DFT results

- PdAu2Ag5 in Pbam, neutral Pd-on-Au antisite, 32-atom supercell, elemental reference states: DFT-PBEsol ΔEf 0.0 eV
- Cr3WMo2C6 in P3m1, neutral Mo-site vacancy (site 1 of 2), 48-atom supercell, elemental reference states: PET-OMAD-S (machine-learned potential) ΔEf 5.4 eV
- Cu3SbTe4 in I-42m, (100) surface, 6.0 Å film: HISS (remark: doubtful: it includes the strain energy of another functional's geometry) γ_surf 0.6 J/m2
- SrAg5In in I-4m2, (100) surface, 3.6 Å film: r²SCAN+D4 work function Φ 4.2 eV
- Cs2MgCdSb2 in P-4m2: DFT-PBEsol bulk modulus K 19 GPa
- Pb2SeTe in P4/mmm, Br incorporated on the Se sublattice (site 1 of 2), 1/6 substitution: DFT (r2SCAN) lattice parameter along the a axis 4.531 angstrom, c-axis lattice parameter 19.09 angstrom, average nearest-neighbor distance at the 6-coordinate dopant site 3.218 angstrom, relative change in mean atomic volume 1.129 %
- YPd4Sb2(001) slab in P42/mnm, thickness t = 4.3 Å: DFT (r2SCAN) DOS near EF (about ±0.2 eV) 0.689 states/eV per atom
- MgCd3Zn2O6 in Cm: DFT (r2SCAN) lattice parameter along the a axis 18.30 angstrom, b lattice parameter 3.402 angstrom, c-axis lattice parameter 5.324 angstrom